DFT results

DFT (r2SCAN) gives a Zn atom (bonded to 5 O; 3.75 Å from the defect) at an O vacancy with one H 2.3 Å away (charge -1; as H on metal; the missing O was bonded to 3 In and 1 Ga; the metals nearest to the vacant site are In at 1.9 Å, In at 1.9 Å, Ga at 2.1 Å, In at 2.6 Å and Ga at 3.6 Å) in amorphous InGaZnO4 (remark: not checked against measurements; a learned potential made the glass; it may ionize in a larger cell; metals trap two of the electrons, and in HSE06 such forms are almost never as stable as charge +1; without the cell's charged background, about 0.2 eV higher per unit of positive charge; with the core hole its sign may differ) an initial-state contribution to the Zn 1s binding energy shift from the average over Zn atoms in the defect-free film of 0.12 eV and an initial-state Zn 1s core-level shift (CLS) from the same atom's binding energy in the pristine structure of -0.05 eV. DFT (r2SCAN) predicts that a Zn atom (bonded to 4 O; 3.81 Å from the defect) at an O vacancy with one H 2.2 Å away (charge -1; as H on metal; the missing O was bonded to 2 Ga and 1 Zn; the metals nearest to the vacant site are Ga at 1.6 Å, Ga at 1.7 Å, Zn at 2.4 Å, Ga at 3.0 Å and Ga at 3.1 Å) in amorphous Ga-Zn oxide (Ga:Zn = 5:1) (remark: not checked against measurements; a learned potential made the glass; metals trap two of the electrons; without the cell's charged background, about 0.2 eV higher per unit of positive charge; with the core hole its sign may differ) has an initial-state contribution to the Zn 1s binding energy shift from the average over Zn atoms in the defect-free film of 0.42 eV and an initial-state Zn 1s core-level shift (CLS) from the same atom's binding energy in the pristine structure of -0.02 eV. DFT (r2SCAN) predicts that a Zn atom (neighbours O at 1.88, 1.93 and 1.94 Å; nearest metal Zn at 3.01 Å; 2.13 Å from the defect) at an O vacancy (charge +2; the missing O was bonded to 4 Zn; nearest metals Zn at 1.8 Å, Zn at 1.9 Å, Zn at 2.0 Å, Zn at 2.1 Å and Zn at 3.0 Å) in amorphous InZnO_x (In/Zn = 1/3) (remark: not checked against measurements; a learned potential made the glass; without the cell's charged background, about 0.2 eV higher per unit of positive charge; with the core hole its sign may differ) has an initial-state contribution to the Zn 1s binding energy shift from the average over Zn atoms in the defect-free film of 0.97 eV and an initial-state Zn 1s core-level shift (CLS) from the same atom's binding energy in the pristine structure of 1.12 eV. DFT (r2SCAN) predicts that a Zn atom (bonded to 4 O; 3.63 Å from the defect) at an O vacancy holding one H (charge +1; as H on metal; the missing O was bonded to 2 In and 2 Zn; nearest metals Zn at 1.9 Å, In at 2.1 Å, In at 2.2 Å, Zn at 2.7 Å and Zn at 3.4 Å) in amorphous InZnO_x (In/Zn = 1/2) (remark: not checked against measurements; a learned potential made the glass; includes a lasting rearrangement of the glass; without the cell's charged background, about 0.2 eV higher per unit of positive charge; with the core hole its sign may differ) has an initial-state contribution to the Zn 1s binding energy shift from the average over Zn atoms in the defect-free film of -0.14 eV and an initial-state Zn 1s core-level shift (CLS) from the same atom's binding energy in the pristine structure of 0.03 eV. DFT (r2SCAN) gives a Zn atom (bonded to 4 O; 3.75 Å from the defect) at an O vacancy (charge 0; the missing O was bonded to 2 Ga and 1 Zn; nearest metals Ga at 1.5 Å, Ga at 1.6 Å, Zn at 2.4 Å, Zn at 3.1 Å and Ga at 3.2 Å) in amorphous Ga-Zn oxide (Ga:Zn = 2:1) (remark: not checked against measurements; a learned potential made the glass; with the core hole its sign may differ) an initial-state contribution to the Zn 1s binding energy shift from the average over Zn atoms in the defect-free film of 0.10 eV and an initial-state Zn 1s core-level shift (CLS) from the same atom's binding energy in the pristine structure of -0.13 eV. DFT (r2SCAN) predicts that a Zn atom (bonded to 4 O; 3.23 Å from the defect) at an O vacancy (charge +2; the missing O was bonded to 1 In and 2 Zn; nearest metals Zn at 2.0 Å, Zn at 2.1 Å, In at 2.3 Å, Zn at 3.2 Å and In at 3.6 Å) in amorphous InZnO_x (In/Zn = 5/1) (remark: not checked against measurements; a learned potential made the glass; without the cell's charged background, about 0.2 eV higher per unit of positive charge; with the core hole its sign may differ) has an initial-state contribution to the Zn 1s binding energy shift from the average over Zn atoms in the defect-free film of -0.06 eV and an initial-state Zn 1s core-level shift (CLS) from the same atom's binding energy in the pristine structure of 0.03 eV. DFT (r2SCAN) gives a Zn atom (bonded to 3 O; to 4 O without the defect; 2.48 Å from the defect) at an O vacancy (charge 0; the missing O was bonded to 2 Ga and 1 Zn; nearest metals Ga at 1.6 Å, Ga at 1.8 Å, Zn at 2.5 Å, Zn at 3.0 Å and Zn at 3.4 Å) in amorphous Ga-Zn oxide (Ga:Zn = 1:5) (remark: not checked against measurements; a learned potential made the glass; with the core hole its sign may differ) an initial-state contribution to the Zn 1s binding energy shift from the average over Zn atoms in the defect-free film of 0.84 eV and an initial-state Zn 1s core-level shift (CLS) from the same atom's binding energy in the pristine structure of 0.93 eV. DFT (r2SCAN) predicts that a Zn atom (neighbours O at 1.93, 1.96 and 1.99 Å; H at 1.63 Å; nearest metal In at 3.12 Å; 1.63 Å from the defect) at an O vacancy holding two H (charge +2; as one H on metal and a hydroxyl; the missing O was bonded to 1 In, 1 Ga and 1 Zn; nearest metals Zn at 1.9 Å, Ga at 1.9 Å, In at 2.3 Å, Ga at 3.3 Å and In at 3.7 Å) in amorphous In-Ga-Zn-O (In:Ga:Zn = 3:2:1) (remark: not checked against measurements; a learned potential made the glass; without the cell's charged background, about 0.2 eV higher per unit of positive charge; with the core hole its sign may differ) has an initial-state contribution to the Zn 1s binding energy shift from the average over Zn atoms in the defect-free film of 1.09 eV and an initial-state Zn 1s core-level shift (CLS) from the same atom's binding energy in the pristine structure of 0.78 eV. DFT (r2SCAN) gives a Zn atom (bonded to 4 O; 3.42 Å from the defect) at an O vacancy holding two H (charge +2; as one H on metal and a hydroxyl; the missing O was bonded to 4 In; nearest metals In at 2.2 Å, In at 2.2 Å, In at 2.5 Å, Zn at 3.0 Å and In at 3.1 Å) in amorphous In-Ga-Zn-O (In:Ga:Zn = 2:1:3) (remark: not checked against measurements; a learned potential made the glass; includes a lasting rearrangement of the glass; without the cell's charged background, about 0.2 eV higher per unit of positive charge; with the core hole its sign may differ) an initial-state contribution to the Zn 1s binding energy shift from the average over Zn atoms in the defect-free film of 0.51 eV and an initial-state Zn 1s core-level shift (CLS) from the same atom's binding energy in the pristine structure of 0.38 eV. DFT (r2SCAN) predicts that a Zn atom (bonded to 4 O; 3.07 Å from the defect) at interstitial H (charge +1; as a hydroxyl; nearest metals Ga at 2.4 Å, Ga at 2.5 Å, Ga at 2.6 Å, Zn at 2.9 Å and Zn at 3.1 Å) in amorphous GaZnO_x (Ga/Zn = 1/1) (remark: not checked against measurements; a learned potential made the glass; includes a lasting rearrangement of the glass; without the cell's charged background, about 0.2 eV higher per unit of positive charge; with the core hole its sign may differ) has an initial-state contribution to the Zn 1s binding energy shift from the average over Zn atoms in the defect-free film of -0.19 eV and an initial-state Zn 1s core-level shift (CLS) from the same atom's binding energy in the pristine structure of -0.10 eV. DFT (r2SCAN) gives a Zn atom (bonded to 4 O; 3.36 Å from the defect) at an O vacancy holding two H (charge 0; as two H on metals; the missing O was bonded to 1 Ga and 3 Zn; nearest metals Ga at 1.7 Å, Zn at 2.2 Å, Zn at 2.4 Å, Zn at 2.5 Å and Zn at 3.3 Å) in amorphous GaZnO_x (Ga/Zn = 1/2) (remark: not checked against measurements; a learned potential made the glass; includes a lasting rearrangement of the glass; with the core hole its sign may differ) an initial-state contribution to the Zn 1s binding energy shift from the average over Zn atoms in the defect-free film of 0.01 eV and an initial-state Zn 1s core-level shift (CLS) from the same atom's binding energy in the pristine structure of -0.08 eV. DFT (r2SCAN) predicts that a Zn atom (bonded to 4 O; 3.54 Å from the defect) at interstitial H (charge +1; as a hydroxyl; nearest metals Zn at 2.4 Å, In at 2.6 Å, In at 2.7 Å, In at 2.7 Å and Zn at 3.0 Å) in amorphous InZnO_x (In/Zn = 2/1) (remark: not checked against measurements; a learned potential made the glass; includes a lasting rearrangement of the glass; without the cell's charged background, about 0.2 eV higher per unit of positive charge; with the core hole its sign may differ) has an initial-state contribution to the Zn 1s binding energy shift from the average over Zn atoms in the defect-free film of -0.11 eV and an initial-state Zn 1s core-level shift (CLS) from the same atom's binding energy in the pristine structure of -0.06 eV. DFT (r2SCAN) gives a Zn atom (bonded to 4 O; 3.33 Å from the defect) at an O vacancy (charge +2; the missing O was bonded to 1 In, 1 Ga and 1 Zn; nearest metals In at 2.2 Å, Ga at 2.3 Å, Zn at 2.4 Å, Zn at 3.2 Å and Zn at 3.3 Å) in amorphous In-Ga-Zn-O (In:Ga:Zn = 1:1:2) (remark: not checked against measurements; a learned potential made the glass; without the cell's charged background, about 0.2 eV higher per unit of positive charge; with the core hole its sign may differ) an initial-state contribution to the Zn 1s binding energy shift from the average over Zn atoms in the defect-free film of -0.34 eV and an initial-state Zn 1s core-level shift (CLS) from the same atom's binding energy in the pristine structure of 0.03 eV. DFT (r2SCAN) predicts that a Zn atom (bonded to 5 O; 4.00 Å from the defect) at an O vacancy holding one H (charge -1; as H on metal; the missing O was bonded to 1 In, 1 Ga and 1 Zn; nearest metals Ga at 1.8 Å, Zn at 1.9 Å, Zn at 2.5 Å, In at 2.7 Å and Ga at 3.6 Å) in amorphous In-Ga-Zn-O (In:Ga:Zn = 2:1:2) (remark: not checked against measurements; a learned potential made the glass; it may ionize in a larger cell; metals trap two of the electrons, and in HSE06 such forms are almost never as stable as charge +1; without the cell's charged background, about 0.2 eV higher per unit of positive charge; with the core hole its sign may differ) has an initial-state contribution to the Zn 1s binding energy shift from the average over Zn atoms in the defect-free film of -0.20 eV and an initial-state Zn 1s core-level shift (CLS) from the same atom's binding energy in the pristine structure of -0.06 eV.